First-principles data

Q: What does HSE06 give for NaAg4Br5 [I4/mmm] (-1.6% biaxial strain in the (001) plane)?
A: The volume is 25 Å³/atom.

Q: What does r2SCAN+SOC give for tetragonal Al₂GaW [I4/mmm]?
A: The volume is 15 Å³/atom.